Calculated properties

Q: What does DD-PBE0 on HSE06 geometries give for the H interstitial paired with Ca substituting for Al in aluminium nitride (charge state -1, total spin 1/2, point group approx. Cs) (remark: this charge is never the stable one)?
A: The total aluminum spin population is 0.07 electrons, the total calcium spin population is 0.00 electrons, the total hydrogen spin population is 0.50 electrons and the total nitrogen spin population is 0.43 electrons.